LaRuCoB₂ [I4̄m2], (100) face, 7.5 Å thin film by HSE => work function 3.95 eV
Y₂HfGa₂ [P4/mbm] by PET-OMAD-S (machine-learned potential) => bulk modulus B 72 GPa